SrMg4Ti [P-6m2] by SevenNet-l3i5 (machine-learned potential) → isotropic shear modulus μ (Hill approximation) 11.09 GPa, aggregate Young's modulus Y (VRH) 29.70 GPa, c<sub>11</sub> 53.44 GPa, c<sub>12</sub> 28.07 GPa, c<sub>13</sub> 18.15 GPa, c<sub>33</sub> 44.52 GPa